r2SCAN gives ordered Sc3Hf1.5Zr0.5 (P21/m, #11) a Sc 3d partial density of states at the Fermi level per eV per Sc atom of 0.89, a Hf 5d partial density of states at the Fermi level per eV per Hf atom of 0.92 and a Zr 4d partial density of states at the Fermi level per eV per Zr atom of 1.23.
r2SCAN predicts that CrN (P63/mmc, #194) has a Curie-Weiss temperature θ_CW of -1130 K.
r2SCAN gives NbRu2Au (P4/mmm) a shear modulus of 147 GPa, a Young modulus of 372 GPa, a transverse contraction ratio of 0.27, a volumetric mass density of 13.5 g/cc, a bulk modulus of 264 GPa and a universal anisotropy index A^U of 0.54.
r2SCAN gives Hf2VAuN (P4/mmm, #123) an atomic volume of 15.6 Å³/atom.
r2SCAN predicts that ScCoRu2C (P4/mmm, #123) has an average volume of scandium atoms by Bader partitioning of 9.7 Å^3, an average volume of cobalt atoms by Bader partitioning of 11.8 Å^3, an average volume of ruthenium atoms by Bader partitioning of 16.9 Å^3 and an average volume of carbon atoms by Bader partitioning of 7.9 Å^3.
r²SCAN+rVV10 shifted to the HSE06 gap gives CsFe2Se3 (Cmcm) a computed blueshift of the absorption onset from the bandgap of 0.19 eV, a direct optical absorption onset E_onset at 10 μm⁻¹ of 2.37 eV, a coefficient of direct absorption for 589 nm light of 0.00 per μm and an ideal solar cell efficiency η (thickness L = 0.5 μm, direct absorption) of 15.4 %.
r²SCAN+rVV10 gives Bi2Se2S (R-3m, #166) a ⟨q_Bader⟩(Bi) of 1.17 e, a ⟨q_Bader⟩(Se) of -0.66 e and a ⟨q_Bader⟩(S) of -1.02 e.
r2SCAN gives Ca2Ni4SnSb3 (P-4m2) a 3d orbital population per Ni atom (occupied states) of 9.0, a Ni 3d-band center vs. E_F (occupied states) of -1.87 eV, a 5s orbital population per Sn atom (occupied states) of 1.5, a Sn 5s-band center vs. E_F (occupied states) of -7.73 eV, a 5p orbital population per Sn atom (occupied states) of 3.1 and a Sn 5p-band center vs. E_F (occupied states) of -3.48 eV.